tetragonal Cu₂HfLi₂S₄ (I-42m)
functional: DFT (PBE)
ρ: 4.02 g/cc
energy above the convex hull of competing phases: 48 meV atom⁻¹
cohesive energy per atom: 4.20 eV atom⁻¹

hexagonal N₃NiTi₄ (P6₃/mmc)
functional: DFT (PBE)
magnetic moment: 0.00 μB per atom